Simulation summary

Formula & Space group & Method & Result \\
\hline
orthorhombic Al2 La3 Sr1 & Pmc21 & r²SCAN & σ_abs/V for a small spherical nanoparticle in water at λ = 400–700 nm 19 μm²/μm³; σ_abs/V for a small spherical nanoparticle in water at λ = 700–1350 nm 4.5 μm²/μm³ \\
tetragonal Mn1 Pd9 Te2 & P4/mmm & r²SCAN & formation enthalpy -0.24 eV atom⁻¹ \\
monoclinic Ca1 Ge7 N10 & Pc & r²SCAN & calculated minimum vertical gap between the valence and conduction bands 2.86 eV \\
tetragonal Cs1 Hg1 Na1 Te2 & I-4m2 & r2SCAN+rVV10 & calculated bandgap 0.76 eV \\